Computed values

Be$_{4}$SiO$_{3}$N$_{2}$ (#119) by DFT-r2SCAN -> atomic volume 7.5 Å^3/atom
CuInSnGeAs$_{4}$ (#82) by DFT-r2SCAN -> atomic volume 24.9 Å^3/atom
NaSr4LaTi4V2N12 (P4mm), double counting: fixed, bands: pbesol, kelvin: 600 by PBEsol+DMFT at 600 K with a fixed double counting -> relative DMFT spectral weight of the magnetic ions at the poorer gap edge (taken as 0 for no gap or a gap set by a wide band) 0.00 %
Fe2MnSn (Cmcm), (100) surface by DFT-r2SCAN -> surface energy 1.40 J/m2
Mn$_{3}$Pt$_{2}$Se$_{8}$ (#12) by DFT-r2SCAN -> bulk modulus B$_{0}$ 43 GPa
Ti$_{5}$Si$_{2}$O (#11) by DFT-r2SCAN (remark: the magnetic order is undecided) -> net spin moment 0.00 μB/atom
Na$_{2}$V$_{2}$(PO$_{4}$)(SO$_{4}$)F$_{3}$ (#22), element: Na by PBEsol+U+V (each end's U and V by linear response) -> V$_{avg}$ for 100% Na extraction from PBEsol+U+V 4.34 V
ScHfMnCo$_{3}$ (#160), (10$\bar{1}$7) surface by r2SCAN+rVV10 -> surface energy 2.54 J/m2